DFT results

beta-silicon carbide, point defect Pt_{Si}, 3C polytype, charge -1, spin 3/2, about Td symmetry
functional: r2SCAN on HSE06 geometries
total net spin on carbon atoms: 1.57 electrons
total net spin on platinum atoms: 0.80 electrons
total net spin on silicon atoms: 0.63 electrons